DFT results

bare Cu(111) versus hydroxylated hexagonal La2O3(0001), with 10.0 OH per nm², initial uptake of HfCl4 with no inhibitor, precursor pressure of 10 Pa; transition-state theory on optB88-vdW//r²SCAN+rVV10 (no better than guessing on published processes) (remark: r2SCAN+rVV10 missed its lab check on sticking probabilities; first steps on ideal surfaces, not a film's selectivity; the limits are for a further step that takes 1 s or no time; the slab has a lower form; this approach missed its lab check on selectivity; uptake on La2O3 may be too high); lower limit of log10 of the uptake-rate ratio Cu(111)/La2O3 at 150 °C -8.1; lower limit of log10 of the uptake-rate ratio Cu(111)/La2O3 at 250 °C -9.6; lower limit of log10 of the uptake-rate ratio Cu(111)/La2O3 at 350 °C -10.6; upper limit of the common logarithm of the uptake rate on Cu(111) divided by that on La2O3, 150 °C 0.0; upper limit of the common logarithm of the uptake rate on Cu(111) divided by that on La2O3, 250 °C 0.0; upper limit of the common logarithm of the uptake rate on Cu(111) divided by that on La2O3, 350 °C 0.0